Simulation summary

1. NbC in Fm-3m, lanthanum-on-niobium substitution: optB86b-vdW on r²SCAN geometries (remark: not checked against measurements; may not be converged with the cell's size) solution energy of La relative to bulk La and bulk Nb 3.91 eV
2. a-TiSi₂O₆, one Cl2 molecule, deepest energy well in a single cell, centered 2.7 Å from the closest atom of the undisturbed matrix, with a closest contact of 2.76 Å between Cl and Ti: PBE0-D3(BJ) on r²SCAN+rVV10 geometries (remark: not checked against measurements; a learned potential made the glass; bonds of the glass change; for the intact gas, which may also react with the glass; counted from a lower form of the glass) gas insertion energy E_ins (w.r.t. the free gas, negative for binding) 0.11 eV